First-principles data

crystal, symmetry, case, method, remark, result
Ni₃Ga, No. 221, -, SevenNet-l3i5 (machine-learned potential), -, volume 11.4 Å³ per atom
HfZr3Nb, P-1, "(010) surface, 21.0 Å film", DFT-HSE06, -, theoretical band gap 0.00 eV
Y₃CuAl₃Ge₂, No. 157, "neutral missing Al atom, 27-atom supercell, referenced to the pure elements", DFT-HSE06, doubtful: it includes the strain energy of another functional's geometry, formation energy 1.60 eV
YCuSe₂, No. 14, "neutral missing Cu atom, 32-atom supercell, referenced to the pure elements", DFT (LDA), doubtful: it includes the strain energy of another functional's geometry, formation energy 0.38 eV
MgTi2O5, C2/c, "Bi substituting for Ti, 1 in 12", r2SCAN50, -, theoretical gap between filled and empty levels 3.925 eV; net spin moment of the cell 1 μB; largest spin moment on one atom 0.198 μB
SrPdAgSi₂, No. 119, "Ba atom occupying a Sr lattice site, substituted fraction x = 1/5", DFT-PBEsol, -, density of states within about 0.4 eV of the Fermi level 0.446 states/eV per atom
lanthanum polonide, No. 225, -, DFT-PBEsol, -, density of states within about 0.4 eV of the Fermi level 0.740 states/eV per atom
Mn₂Rh₃Si, No. 65, -, DFT-r2SCAN, -, density of states within about 0.4 eV of the Fermi level 0.289 states/eV per atom; spin polarisation near the Fermi level 51.91 %; largest spin moment on one atom 3.983 μB